Compound, Method, Remark, Result
amorphous Ti-Ta-Zr-O (cation ratio Ti:Ta:Zr = 71:16:13), r²SCAN+rVV10, a learned potential made the glass, harmonic phonon specific heat at 100 K 0.192 J g⁻¹ K⁻¹; harmonic phonon specific heat at 150 K 0.307 J g⁻¹ K⁻¹; harmonic phonon specific heat at 200 K 0.398 J g⁻¹ K⁻¹; harmonic phonon specific heat at 250 K 0.467 J g⁻¹ K⁻¹; harmonic phonon specific heat at 300 K 0.518 J g⁻¹ K⁻¹; harmonic phonon specific heat at 400 K 0.585 J g⁻¹ K⁻¹
amorphous Al₁₈.₈Si₁₈.₈O₅₆.₂N₆.₂, r²SCAN+rVV10, a learned potential made the glass, harmonic phonon specific heat at 100 K 0.236 J g⁻¹ K⁻¹; harmonic phonon specific heat at 150 K 0.399 J g⁻¹ K⁻¹; harmonic phonon specific heat at 200 K 0.540 J g⁻¹ K⁻¹; harmonic phonon specific heat at 250 K 0.658 J g⁻¹ K⁻¹; harmonic phonon specific heat at 300 K 0.755 J g⁻¹ K⁻¹; harmonic phonon specific heat at 400 K 0.897 J g⁻¹ K⁻¹
amorphous germanium-selenium (47 at.% Ge and 53 at.% Se), r²SCAN+rVV10, a learned potential made the glass, harmonic phonon specific heat at 500 K 0.322 J g⁻¹ K⁻¹; harmonic phonon specific heat at 600 K 0.324 J g⁻¹ K⁻¹
amorphous Ge25Se46S29, r²SCAN+rVV10, a learned potential made the glass, harmonic phonon specific heat at 500 K 0.379 J g⁻¹ K⁻¹; harmonic phonon specific heat at 600 K 0.382 J g⁻¹ K⁻¹
amorphous Hf-Si-Al-O (cation ratio Hf:Si:Al = 59:30:11), r²SCAN+rVV10, a learned potential made the glass, harmonic phonon specific heat at 500 K 0.423 J g⁻¹ K⁻¹; harmonic phonon specific heat at 600 K 0.442 J g⁻¹ K⁻¹
amorphous IGTO (Sn:Ga:In = 71:15:14), r²SCAN+rVV10, a learned potential made the glass, harmonic phonon specific heat at 100 K 0.158 J g⁻¹ K⁻¹; harmonic phonon specific heat at 150 K 0.238 J g⁻¹ K⁻¹; harmonic phonon specific heat at 200 K 0.300 J g⁻¹ K⁻¹; harmonic phonon specific heat at 250 K 0.348 J g⁻¹ K⁻¹; harmonic phonon specific heat at 300 K 0.382 J g⁻¹ K⁻¹; harmonic phonon specific heat at 400 K 0.426 J g⁻¹ K⁻¹
"amorphous germanium-tellurium-selenium (23 at.% Ge, 48 at.% Te and 29 at.% Se)", r²SCAN+rVV10, a learned potential made the glass, harmonic phonon specific heat at 500 K 0.244 J g⁻¹ K⁻¹; harmonic phonon specific heat at 600 K 0.245 J g⁻¹ K⁻¹
"amorphous Si₀.₃₁₇C₀.₆₈₃:H (18 at.% H, 2.434 g/cm3)", r²SCAN+rVV10, a learned potential made the glass, harmonic phonon specific heat at 500 K 1.18 J g⁻¹ K⁻¹; harmonic phonon specific heat at 600 K 1.29 J g⁻¹ K⁻¹
amorphous IGZO (Zn:In:Ga = 43:33:24), r²SCAN+rVV10, a learned potential made the glass, harmonic phonon specific heat at 100 K 0.199 J g⁻¹ K⁻¹; harmonic phonon specific heat at 150 K 0.286 J g⁻¹ K⁻¹; harmonic phonon specific heat at 200 K 0.352 J g⁻¹ K⁻¹; harmonic phonon specific heat at 250 K 0.400 J g⁻¹ K⁻¹; harmonic phonon specific heat at 300 K 0.435 J g⁻¹ K⁻¹; harmonic phonon specific heat at 400 K 0.477 J g⁻¹ K⁻¹
amorphous Al53Hf47 oxynitride with 42% N, r²SCAN+rVV10, a learned potential made the glass, harmonic phonon specific heat at 100 K 0.128 J g⁻¹ K⁻¹; harmonic phonon specific heat at 150 K 0.201 J g⁻¹ K⁻¹; harmonic phonon specific heat at 200 K 0.264 J g⁻¹ K⁻¹; harmonic phonon specific heat at 250 K 0.314 J g⁻¹ K⁻¹; harmonic phonon specific heat at 300 K 0.353 J g⁻¹ K⁻¹; harmonic phonon specific heat at 400 K 0.405 J g⁻¹ K⁻¹
amorphous Si-Al-B-Ti-O (cation ratio Si:Al:B:Ti = 55:27:11:7), r²SCAN+rVV10, a learned potential made the glass; the cells have voids, harmonic phonon specific heat at 100 K 0.265 J g⁻¹ K⁻¹; harmonic phonon specific heat at 150 K 0.420 J g⁻¹ K⁻¹; harmonic phonon specific heat at 200 K 0.551 J g⁻¹ K⁻¹; harmonic phonon specific heat at 250 K 0.662 J g⁻¹ K⁻¹; harmonic phonon specific heat at 300 K 0.754 J g⁻¹ K⁻¹; harmonic phonon specific heat at 400 K 0.892 J g⁻¹ K⁻¹
amorphous Si₂₁.₅Mg₁₅.₉B₃.₃O₅₀.₅N₈.₉, r²SCAN+rVV10, a learned potential made the glass, harmonic phonon specific heat at 100 K 0.266 J g⁻¹ K⁻¹; harmonic phonon specific heat at 150 K 0.437 J g⁻¹ K⁻¹; harmonic phonon specific heat at 200 K 0.581 J g⁻¹ K⁻¹; harmonic phonon specific heat at 250 K 0.698 J g⁻¹ K⁻¹; harmonic phonon specific heat at 300 K 0.793 J g⁻¹ K⁻¹; harmonic phonon specific heat at 400 K 0.933 J g⁻¹ K⁻¹
amorphous Si72Ca17B11 oxynitride with 59% N, r²SCAN+rVV10, a learned potential made the glass, harmonic phonon specific heat at 100 K 0.224 J g⁻¹ K⁻¹; harmonic phonon specific heat at 150 K 0.374 J g⁻¹ K⁻¹; harmonic phonon specific heat at 200 K 0.507 J g⁻¹ K⁻¹; harmonic phonon specific heat at 250 K 0.621 J g⁻¹ K⁻¹; harmonic phonon specific heat at 300 K 0.716 J g⁻¹ K⁻¹; harmonic phonon specific heat at 400 K 0.859 J g⁻¹ K⁻¹
amorphous Zr-Ta-Hf-O (cation ratio Zr:Ta:Hf = 65:29:6), r²SCAN+rVV10, a learned potential made the glass, harmonic phonon specific heat at 500 K 0.445 J g⁻¹ K⁻¹; harmonic phonon specific heat at 600 K 0.460 J g⁻¹ K⁻¹
"amorphous iron-silicon-boron (68 at.% Fe, 16 at.% Si and 16 at.% B)", r2SCAN, a learned potential made the glass, harmonic phonon specific heat at 100 K 0.236 J g⁻¹ K⁻¹; harmonic phonon specific heat at 150 K 0.344 J g⁻¹ K⁻¹; harmonic phonon specific heat at 200 K 0.411 J g⁻¹ K⁻¹; harmonic phonon specific heat at 250 K 0.454 J g⁻¹ K⁻¹; harmonic phonon specific heat at 300 K 0.481 J g⁻¹ K⁻¹; harmonic phonon specific heat at 400 K 0.514 J g⁻¹ K⁻¹
amorphous Fe68B17Ti15, r2SCAN, a learned potential made the glass, harmonic phonon specific heat at 500 K 0.501 J g⁻¹ K⁻¹; harmonic phonon specific heat at 600 K 0.509 J g⁻¹ K⁻¹
amorphous Hf-Si-Al-O (cation ratio Hf:Si:Al = 53:24:23), r²SCAN+rVV10, a learned potential made the glass, harmonic phonon specific heat at 100 K 0.139 J g⁻¹ K⁻¹; harmonic phonon specific heat at 150 K 0.214 J g⁻¹ K⁻¹; harmonic phonon specific heat at 200 K 0.275 J g⁻¹ K⁻¹; harmonic phonon specific heat at 250 K 0.324 J g⁻¹ K⁻¹; harmonic phonon specific heat at 300 K 0.362 J g⁻¹ K⁻¹; harmonic phonon specific heat at 400 K 0.414 J g⁻¹ K⁻¹
amorphous SiC (2.86 g/cm3), r²SCAN+rVV10, a learned potential made the glass, harmonic phonon specific heat at 500 K 1.00 J g⁻¹ K⁻¹; harmonic phonon specific heat at 600 K 1.07 J g⁻¹ K⁻¹
amorphous Si-Ca-O (cation ratio Si:Ca = 61:39), r²SCAN+rVV10, a learned potential made the glass, harmonic phonon specific heat at 100 K 0.289 J g⁻¹ K⁻¹; harmonic phonon specific heat at 150 K 0.442 J g⁻¹ K⁻¹; harmonic phonon specific heat at 200 K 0.561 J g⁻¹ K⁻¹; harmonic phonon specific heat at 250 K 0.656 J g⁻¹ K⁻¹; harmonic phonon specific heat at 300 K 0.732 J g⁻¹ K⁻¹; harmonic phonon specific heat at 400 K 0.844 J g⁻¹ K⁻¹
amorphous Sn-Zn-W-O (cation ratio Sn:Zn:W = 65:22:13), r²SCAN+rVV10, a learned potential made the glass, harmonic phonon specific heat at 500 K 0.442 J g⁻¹ K⁻¹; harmonic phonon specific heat at 600 K 0.457 J g⁻¹ K⁻¹
amorphous ZTO (Zn:Sn = 58:42), r²SCAN+rVV10, a learned potential made the glass, harmonic phonon specific heat at 100 K 0.190 J g⁻¹ K⁻¹; harmonic phonon specific heat at 150 K 0.277 J g⁻¹ K⁻¹; harmonic phonon specific heat at 200 K 0.343 J g⁻¹ K⁻¹; harmonic phonon specific heat at 250 K 0.392 J g⁻¹ K⁻¹; harmonic phonon specific heat at 300 K 0.427 J g⁻¹ K⁻¹; harmonic phonon specific heat at 400 K 0.470 J g⁻¹ K⁻¹
amorphous Zn-doped SiO₂ (23 cation % Zn), r²SCAN+rVV10, a learned potential made the glass; the cells have voids, harmonic phonon specific heat at 100 K 0.263 J g⁻¹ K⁻¹; harmonic phonon specific heat at 150 K 0.394 J g⁻¹ K⁻¹; harmonic phonon specific heat at 200 K 0.501 J g⁻¹ K⁻¹; harmonic phonon specific heat at 250 K 0.590 J g⁻¹ K⁻¹; harmonic phonon specific heat at 300 K 0.664 J g⁻¹ K⁻¹; harmonic phonon specific heat at 400 K 0.776 J g⁻¹ K⁻¹
"amorphous cobalt-iron-tantalum-boron (40 at.% Co, 29 at.% Fe, 5 at.% Ta and 26 at.% B)", r2SCAN, a learned potential made the glass, harmonic phonon specific heat at 500 K 0.451 J g⁻¹ K⁻¹; harmonic phonon specific heat at 600 K 0.460 J g⁻¹ K⁻¹
amorphous Si-P-Al-O (cation ratio Si:P:Al = 67:23:10), r²SCAN+rVV10, a learned potential made the glass; the cells have voids, harmonic phonon specific heat at 500 K 0.965 J g⁻¹ K⁻¹; harmonic phonon specific heat at 600 K 1.03 J g⁻¹ K⁻¹
amorphous IGTO (In:Ga:Sn = 47:30:23), r²SCAN+rVV10, a learned potential made the glass, harmonic phonon specific heat at 500 K 0.458 J g⁻¹ K⁻¹; harmonic phonon specific heat at 600 K 0.472 J g⁻¹ K⁻¹
amorphous Hf₂Si₂N₂O₅, r²SCAN+rVV10, a learned potential made the glass, harmonic phonon specific heat at 500 K 0.439 J g⁻¹ K⁻¹; harmonic phonon specific heat at 600 K 0.461 J g⁻¹ K⁻¹
amorphous IGZO (Ga:In:Zn = 41:32:27), r²SCAN+rVV10, a learned potential made the glass, harmonic phonon specific heat at 100 K 0.198 J g⁻¹ K⁻¹; harmonic phonon specific heat at 150 K 0.284 J g⁻¹ K⁻¹; harmonic phonon specific heat at 200 K 0.350 J g⁻¹ K⁻¹; harmonic phonon specific heat at 250 K 0.399 J g⁻¹ K⁻¹; harmonic phonon specific heat at 300 K 0.435 J g⁻¹ K⁻¹; harmonic phonon specific heat at 400 K 0.481 J g⁻¹ K⁻¹
amorphous Si-doped Al₂O₃ (7 cation % Si), r²SCAN+rVV10, a learned potential made the glass, harmonic phonon specific heat at 100 K 0.213 J g⁻¹ K⁻¹; harmonic phonon specific heat at 150 K 0.387 J g⁻¹ K⁻¹; harmonic phonon specific heat at 200 K 0.544 J g⁻¹ K⁻¹; harmonic phonon specific heat at 250 K 0.675 J g⁻¹ K⁻¹; harmonic phonon specific heat at 300 K 0.779 J g⁻¹ K⁻¹; harmonic phonon specific heat at 400 K 0.923 J g⁻¹ K⁻¹
amorphous Si54N46 at 2.952 g/cm³, r²SCAN+rVV10, a learned potential made the glass, harmonic phonon specific heat at 500 K 0.926 J g⁻¹ K⁻¹; harmonic phonon specific heat at 600 K 0.985 J g⁻¹ K⁻¹
amorphous Ni50Si32Co18, r2SCAN, a learned potential made the glass; some cells are partly ordered, harmonic phonon specific heat at 500 K 0.488 J g⁻¹ K⁻¹; harmonic phonon specific heat at 600 K 0.494 J g⁻¹ K⁻¹
amorphous Ge28Sn8Te64, r²SCAN+rVV10, a learned potential made the glass, harmonic phonon specific heat at 500 K 0.221 J g⁻¹ K⁻¹; harmonic phonon specific heat at 600 K 0.222 J g⁻¹ K⁻¹
amorphous Ge47S32Se21, r²SCAN+rVV10, a learned potential made the glass, harmonic phonon specific heat at 500 K 0.397 J g⁻¹ K⁻¹; harmonic phonon specific heat at 600 K 0.401 J g⁻¹ K⁻¹